{"formula": "breaking of the Si–N bond by an aqueous H₂PO₄⁻ ion in a Si(OSiH₃)(NH₂)₂-NHSiH₃ cluster representing silicon oxynitride", "case": "associative pathway, 3 additional explicit waters, etchant concentration 1 mol/L", "xc": "r²SCAN-D4/SMD//B3LYP-D4", "remark": "this method missed its lab check", "relative Gibbs energy of the pre-reactive complex (25 °C, separated reactants as zero) [kJ/mol]": 7.4, "G(TS1) − G(separated reactants) for Si–O formation at 25 °C [kJ/mol]": 24.6, "ΔG of the first intermediate (adduct) vs. separated reactants at 25 °C [kJ/mol]": -27.7, "Gibbs free energy of the second transition state (H transfer) relative to the separated reactants at 25 °C [kJ/mol]": -8.1, "G(INT2, adduct) − G(separated reactants) at 25 °C [kJ/mol]": -13.7, "ΔG‡ for Si-N bond cleavage via TS3 measured from the separated reactants at 25 °C [kJ/mol]": 3.4}
{"formula": "HO₂⁻ cleavage of the Si–N bond in Si(NHSiH₃)₂(NH₂)–NH₂ (Si3N4 cluster model) in aqueous solution, without O–O bond scission", "case": "associative pathway, 3 additional explicit waters, etchant concentration 1 mol/L", "xc": "ωB97M-V/C-PCM//B3LYP-D4", "remark": "this method missed its lab check", "relative Gibbs energy of the pre-reactive complex (25 °C, separated reactants as zero) [kJ/mol]": 29.0, "G(TS1) − G(separated reactants) for Si–O formation at 25 °C [kJ/mol]": 42.3, "ΔG of the first intermediate (adduct) vs. separated reactants at 25 °C [kJ/mol]": 23.6, "Gibbs free energy of the second transition state (H transfer) relative to the separated reactants at 25 °C [kJ/mol]": 38.7, "G(INT2, adduct) − G(separated reactants) at 25 °C [kJ/mol]": 18.9, "G(INT3, adduct) − G(separated reactants) at 25 °C [kJ/mol]": 23.1}
{"formula": "aqueous Si(OH)₃-OSi(OH)₃ + HF reaction (Si–O cleavage, SiO₂ cluster model)", "case": "no additional explicit waters, 1 M etchant, associative pathway", "xc": "ωB97M-V/SMD//B3LYP-D4", "remark": "this method missed its lab check", "relative Gibbs energy of the pre-reactive complex (25 °C, separated reactants as zero) [kJ/mol]": 4.1, "activation free energy ΔG‡ from the isolated reactants to TS1 at 25 °C (H transfer with formation of the Si-F bond) [kJ/mol]": 91.4, "Gibbs free energy change for forming the intermediate adduct from the separated reactants at 25 °C [kJ/mol]": 3.4, "Gibbs free energy of TS2 (Si–O bond cleavage with H transfer) relative to the separated reactants at 25 °C [kJ/mol]": 93.6, "Gibbs free energy of the product complex relative to the separated reactants at 25 °C [kJ/mol]": -6.7}
{"formula": "Ge–O bond-breaking reaction in aqueous OH⁻ etching of SiGe oxide, modeled by the Ge(OH)₃-OSiH₃ cluster", "case": "associative pathway, 6 additional explicit waters, etchant concentration 1 mol/L", "xc": "ωB97M-V/C-PCM//B3LYP-D4", "remark": "this method missed its lab check", "relative Gibbs energy of the pre-reactive complex (25 °C, separated reactants as zero) [kJ/mol]": -20.1, "G(TS1) − G(separated reactants) for Ge–O formation at 25 °C [kJ/mol]": 1.8, "ΔG of the first intermediate (adduct) vs. separated reactants at 25 °C [kJ/mol]": 0.7, "G(INT2, adduct) − G(separated reactants) at 25 °C [kJ/mol]": -35.4, "ΔG‡ for Ge-O bond cleavage via TS3 measured from the separated reactants at 25 °C [kJ/mol]": -0.5, "Gibbs free energy of the product complex relative to the separated reactants at 25 °C [kJ/mol]": -17.1}
{"formula": "the aqueous cleavage of the Si-Si bond of Si(SiH3)(OH)2-SiH3 (a cluster model of silicon) by HF with H3O⁺", "case": "3 further explicit waters, etchant at 1 mol/L, its parts already together, associative path", "xc": "ωB97M-V/SMD//B3LYP-D4", "remark": "this method missed its lab check", "relative Gibbs energy of the pre-reactive complex (25 °C, separated reactants as zero) [kJ/mol]": 20.4}
{"formula": "the aqueous cleavage of the Ge-H bond of GeH2(SiH3)-H (a cluster model of SiGe) by HF2⁻ with NH4⁺", "case": "3 further explicit waters, etchant at 1 mol/L, its parts already together, direct path with no adduct", "xc": "r²SCAN-D4/SMD//B3LYP-D4", "remark": "this method missed its lab check", "relative Gibbs energy of the pre-reactive complex (25 °C, separated reactants as zero) [kJ/mol]": 28.2, "free energy barrier measured from the isolated reactants at 25 °C for forming Ge–F and breaking Ge–H with H transfer [kJ/mol]": 119.7, "Gibbs free energy of the product complex relative to the separated reactants at 25 °C [kJ/mol]": 20.5}
{"formula": "F⁻-mediated scission of the Si-Si σ bond in SiF₃-SiF₃ in water (cluster model of silicon)", "case": "associative pathway, 3 additional explicit waters, etchant concentration 1 mol/L", "xc": "ωB97M-V/C-PCM//B3LYP-D4", "remark": "this method missed its lab check", "relative Gibbs energy of the pre-reactive complex (25 °C, separated reactants as zero) [kJ/mol]": 3.4, "ΔG of the first intermediate (adduct) vs. separated reactants at 25 °C [kJ/mol]": -56.2, "G_rel of TS2 (Si–F forming, 3 × H transfer, 25 °C, zero at isolated reactants) [kJ/mol]": -36.3, "G(INT2, adduct) − G(separated reactants) at 25 °C [kJ/mol]": -84.7, "free energy of the third TS referenced to infinitely separated reactants (Si–Si breaks) at 25 °C [kJ/mol]": -38.6, "relative free energy ΔG of the bond-cleaved intermediate Int3 bearing a new group on the centre at 25 °C (separated reactants taken as zero) [kJ/mol]": -52.7}